{"compound": "ordered Hf₀.₅Zr₀.₅O₂", "space_group": "No. 65", "system": "indium-for-zirconium substitution (In_{Zr})", "method": "DFT-r2SCAN", "nearest-neighbour In–O distance, charge state +1 [Å]": 2.08, "displacement of In from the lattice site in charge state +1 [Å]": 0.19}
{"compound": "cubic La₂O₃", "space_group": "No. 206", "system": "indium-for-lanthanum substitution (In_{La}), on the 8a site with 6 O neighbours at a mean 2.45 Å", "method": "DD-RSH-CAM", "nearest-neighbour In–O distance, charge state +2 [Å]": 2.11, "displacement of In from the lattice site in charge state +2 [Å]": 0.38, "nearest-neighbour In–O distance, charge state 0 [Å]": 2.28, "displacement of In from the lattice site in charge state 0 [Å]": 0.00, "nearest-neighbour In–O distance, charge state -2 [Å]": 2.75, "displacement of In from the lattice site in charge state -2 [Å]": 0.04}